DFT results

| Compound | Space group | System | Method | Remark | Result |
|---|---|---|---|---|---|
| clean bixbyite In2O3(111) | - | reaction In(hfac)2* + Hhfac(g) → In(hfac)3* + H* (on O) at a top In atom (originally bonded to 5 O), A = 1.78 nm² per surface cell | HSE06-D3(BJ)//r2SCAN+rVV10 | not checked against measurements; a state may be metastable; crowded by its periodic images | reaction energy of the ligand's uptake -1.08 eV |
| alpha-alumina | R-3c | V_Al defect, charge 0, spin 3/2, about C3 symmetry, nucleus: O with 3 Al at 1.76 to 1.86 Å, 2.81 Å from the atom with the most spin, mean of 3 alike | HSE06 | the ground state is unsure | net p spin on the atom (in its PAW sphere) 0.026 electrons |
| InN(0001):H | - | reaction GaH(g) + H* → GaH2* (insertion in a surface bond) at a surface In atom, H on 3 of every 4 surface atoms, 1.30 nm² slab cell | RPBE//r2SCAN+rVV10 | not checked against measurements | activation barrier (from the adsorbed state) 1.04 eV; transition-state energy (relative to the separated reactants) -0.70 eV; reverse barrier -0.06 eV; overall barrier (largest rise from any state to a later one) 1.10 eV |
| gaseous ZnHPh | - | name: hydrido(phenyl)zinc | PBE0-D3(BJ)//ωB97X-D3(BJ) | not checked against measurements | vertical ionization energy 8.98 eV; adiabatic ionization energy 8.62 eV |
| gas-phase dissociative electron attachment e⁻ + Me2SO → CH3SO + CH3⁻ | - | parent molecule: dimethyl sulfoxide | PBE0-D3(BJ)//ωB97X-D3(BJ) | not checked against measurements | thermochemical threshold energy at 0 K 2.25 eV |
| gas-phase ligand exchange between SiH(CH3)3 and Al(CH3)3 to form Si(CH3)4 and AlH(CH3)2 | - | - | transition-state theory with Eckart tunneling on r2SCAN-D4//ωB97X-D3(BJ) | not checked against measurements | log10 of the rate constant in cm³ molecule⁻¹ s⁻¹ (100 °C, high-pressure limit) -27.1; log10 of the rate constant in cm³ molecule⁻¹ s⁻¹ (200 °C, high-pressure limit) -24.6; log10 of the rate constant in cm³ molecule⁻¹ s⁻¹ (300 °C, high-pressure limit) -22.9; log10 of the rate constant in cm³ molecule⁻¹ s⁻¹ (400 °C, high-pressure limit) -21.7 |
| vacancy-compensated Sb-doped Pca2₁ ZrO2, Sb on 12.5% of cation sites and vacancies on 3.12% of O sites | - | unstressed, one Zr28Sb4O62 special quasi-random structure, single-domain, long axis labelled 1, positive 3 along the polarization relative to the fluorite parent phase | HSE06 | not checked against measurements | elastic constant C44 70 GPa; elastic constant C55 42 GPa; elastic constant C66 71 GPa |
| substitutional Cl at the O site in an amorphous HfO2 stack between TaN(001) electrodes with 4.8 extra O/nm² | - | site coordinated to 2 Hf and 1 Ta, 2.0 Å from the electrode's surface plane at interface 1, 8.0×10¹³ cm⁻² | r2SCAN | one site in one model; includes a wider rearrangement of the stack; not checked against measurements | formation energy at the electrode's Fermi level (against Cl2 molecules and O2 molecules) 3.43 eV |